Task: estimate the ωB97M-V without VV10//ωB97X-D3(BJ) result for gaseous BF3(NCMe) (name: (acetonitrile)trifluoroboron).
Answer: permanent dipole moment 8.33 D

Q: What does scalar-relativistic r2SCAN give for the isolated neutral Zr–Sb diatomic system (most stable electronic state found, plus sign indicates excess positive charge on the Sb side)?
A: The dipole moment with the atoms 0.35 Å apart is -3.03 D, the dipole moment with the atoms 0.4 Å apart is 0.83 D, the dipole moment with the atoms 0.45 Å apart is -0.96 D, the dipole moment with the atoms 0.5 Å apart is -3.78 D, the dipole moment with the atoms 0.6 Å apart is -4.09 D and the dipole moment with the atoms 0.7 Å apart is -4.42 D.

Task: estimate the scalar-relativistic r2SCAN result for the isolated neutral Ag–Te diatomic system (most stable electronic state found, plus sign indicates excess positive charge on the Te side).
Answer: dipole moment with the atoms 0.8 Å apart 1.22 D, dipole moment with the atoms 0.9 Å apart -5.31 D, dipole moment with the atoms 1 Å apart 1.22 D, dipole moment with the atoms 1.1 Å apart 0.48 D, dipole moment with the atoms 1.2 Å apart -0.20 D and dipole moment with the atoms 1.3 Å apart -0.90 D

Q: What does scalar-relativistic r2SCAN give for the isolated neutral H–Rh diatomic system (most stable electronic state found, plus sign indicates excess positive charge on the Rh side)?
A: The dipole moment with the atoms 0.25 Å apart is -0.71 D, the dipole moment with the atoms 0.3 Å apart is 0.43 D, the dipole moment with the atoms 0.35 Å apart is 0.49 D, the dipole moment with the atoms 0.4 Å apart is 0.54 D, the dipole moment with the atoms 0.45 Å apart is 0.58 D and the dipole moment with the atoms 0.5 Å apart is 0.61 D.

Q: What does scalar-relativistic r2SCAN give for the isolated neutral B–Tl diatomic system (most stable electronic state found, plus sign indicates excess positive charge on the Tl side)?
A: The dipole moment with the atoms 1.8 Å apart is 1.84 D and the dipole moment with the atoms 2 Å apart is 2.06 D.

Q: What does PBE0-D3(BJ) give for gaseous Co(CO)2(NO)(NMe3)?
A: The permanent dipole moment is 4.97 D, the HOMO level is -5.85 eV, the theoretical frontier orbital energy gap is 4.46 eV, the ZPE correction to the electronic energy is 386.2 kJ/mol, the absolute entropy at 298 K (standard state) is 482 J/(mol K) and the harmonic wavenumber of the strongest infrared band is 2079 cm^-1.

Task: estimate the scalar-relativistic r2SCAN result for the isolated neutral Mn–Ni diatomic system (most stable electronic state found, plus sign indicates excess positive charge on the Ni side).
Answer: dipole moment with the atoms 0.25 Å apart 0.23 D, dipole moment with the atoms 0.3 Å apart -0.38 D, dipole moment with the atoms 0.35 Å apart -1.84 D, dipole moment with the atoms 0.4 Å apart -3.12 D, dipole moment with the atoms 0.45 Å apart -1.75 D and dipole moment with the atoms 0.5 Å apart -1.32 D

Q: What does scalar-relativistic r2SCAN give for an isolated pair of neutral F and Sc atoms (lowest electronic state found, positive if the Sc end is positive)?
A: The dipole moment with the atoms 1.5 Å apart is -0.12 D.

Q: What does ωB97X-D3(BJ) give for gaseous C2H6?
A: The total dipole moment is 0.00 D.

Q: What does ωB97M-V without VV10//ωB97X-D3(BJ) give for gaseous In(OiPr)3 (name: triisopropoxoindium)?
A: The permanent dipole moment is 0.01 D.

Q: What does ωB97M-V without VV10//ωB97X-D3(BJ) give for gaseous HfEt(NMe2)2 (name: bis(dimethylamido)(ethyl)hafnium)?
A: The permanent dipole moment is 1.04 D.

Task: estimate the PBE0-D3(BJ) result for gaseous MoCl4(NH2).
Answer: permanent dipole moment 2.47 D, HOMO level -7.53 eV, theoretical frontier orbital energy gap 2.70 eV, ZPE correction to the electronic energy 83.8 kJ/mol, absolute entropy at 298 K (standard state) 404 J/(mol K) and harmonic wavenumber of the strongest infrared band 379 cm^-1

Q: What does ωB97M-V without VV10//ωB97X-D3(BJ) give for gaseous MnMe(CO)4 (name: tetracarbonyl(methyl)manganese)?
A: The permanent dipole moment is 1.23 D.

Task: estimate the PBE0-D3(BJ) result for gaseous ZrCp(OEt)3.
Answer: permanent dipole moment 1.20 D, HOMO level -6.95 eV, theoretical frontier orbital energy gap 6.70 eV, ZPE correction to the electronic energy 772.3 kJ/mol, absolute entropy at 298 K (standard state) 609 J/(mol K) and harmonic wavenumber of the strongest infrared band 1192 cm^-1

Q: What does ωB97M-V without VV10//ωB97X-D3(BJ) give for gaseous Sr(C5Me5) (name: (pentamethylcyclopentadienyl)strontium)?
A: The permanent dipole moment is 0.32 D.

Task: estimate the PBE0-D3(BJ) result for gaseous CH3OH.
Answer: total dipole moment 1.62 D, HOMO energy -7.97 eV, theoretical HOMO-LUMO gap (E_LUMO − E_HOMO) 7.77 eV, zero-point correction 135.2 kJ/mol and standard molar entropy S°_m(298 K) 238 J/(mol K)